First-principles data

An ordered monolayer of the alkyne C20H38 (R-C≡CH → RCC* + ½ H2, R = octadecyl) on clean iridium (111) surface was studied in r²SCAN+rVV10 on rev-vdW-DF2 geometries (remark: this kind of calculation missed its lab check), where its most favourable monolayer density in terms of energy per molecule (of 3.93, 4.49 and 5.24) equals 3.93 molecules/nm². An ordered monolayer of the thiol C12H10S (R-SH → RS* + H*, R = biphenyl-4-yl, H* on a surface anion) on uncoated wurtzite-phase ZnO (101̄0) was studied in optB88-vdW on rev-vdW-DF2 geometries (remark: this kind of calculation missed its lab check), where its most favourable monolayer density in terms of energy per molecule (of 2.39, 2.98 and 3.98) equals 2.98 molecules/nm². Within BEEF-vdW on rev-vdW-DF2 geometries, an ordered monolayer of the aminosilane C15H35NOSi (O-H* + R-SiMe2(NMe2) → O-SiMe2R* + HNMe2, R = 11-hydroxyundecyl) on 4H-SiC(0001), with one OH on each top Si atom (remark: this kind of calculation missed its lab check; on the hexagonally stacked one of this polytype's two terraces; at one density or more, the reference surface relaxed to a lower form) is found to have a most favourable monolayer density in terms of energy per molecule (of 2.04, 2.44 and 3.05) of 2.04 molecules/nm². Within r²SCAN+rVV10 on rev-vdW-DF2 geometries, an ordered monolayer of the phosphonic acid C11H26NO3P (R-PO(OH)2 → RPO3H* + ½ H2, R = 11-aminoundecyl) on clean nickel (111) surface (remark: this kind of calculation missed its lab check) is found to have a most favourable monolayer density in terms of energy per molecule (of 3.21, 3.85 and 4.81) of 3.21 molecules/nm². An ordered monolayer of the carboxylic acid C13H26O2 (R-COOH → RCOO* + ½ H2, R = dodecyl) on clean copper (110) surface was studied in r²SCAN+rVV10 on rev-vdW-DF2 geometries (remark: this kind of calculation missed its lab check), where its most favourable monolayer density in terms of energy per molecule (of 3.72, 4.46 and 5.58) equals 4.46 molecules/nm². Within r²SCAN+rVV10 on rev-vdW-DF2 geometries, an ordered monolayer of the carboxylic acid C13H23F3O2 (R-COOH → RCOO* + ½ H2, R = 12,12,12-trifluorododecyl) on clean gold (111) surface (remark: this kind of calculation missed its lab check; without the herringbone reconstruction) is found to have a most favourable monolayer density in terms of energy per molecule (of 3.43, 3.92 and 4.58) of 4.58 molecules/nm². Within optB88-vdW on rev-vdW-DF2 geometries, an ordered monolayer of the amine C10H6F17N (R-NH2 → RNH2*, R = 1H,1H,2H,2H-perfluorodecyl) on bare Ga₂O₃(010) in its β phase (remark: this kind of calculation missed its lab check) is found to have a more stable of the coverages 1.46 and 2.91 by energy per molecule of 1.46 molecules/nm². An ordered monolayer of the phosphonic acid C11H25O4P (R-PO(OH)2 → RPO3H* + ½ H2, R = 11-hydroxyundecyl) on clean rhodium (111) surface was studied in BEEF-vdW on rev-vdW-DF2 geometries (remark: this kind of calculation missed its lab check), where its most favourable monolayer density in terms of energy per molecule (of 3.22, 4.02 and 4.6) equals 3.22 molecules/nm². Within rev-vdW-DF2, an ordered monolayer of the carboxylic acid C19H38O2 (R-COOH → RCOO* + ½ H2, R = octadecyl) on bare RuAl(110) (remark: this kind of calculation missed its lab check; r2SCAN+rVV10's magnetism here may be an artefact) is found to have a most favourable monolayer density in terms of energy per molecule (of 3.19, 3.99 and 5.32) of 5.32 molecules/nm².